First-principles data

DFT-r2SCAN gives cubic Hf₂RhRu [Fm3̄m, cubic] (in the unit cell of Ti₂RuRh) a mean distance to the nearest neighbour of 2.666 Å and a mean distance from the Hf site to its 8 nearest neighbours of 2.666 Å.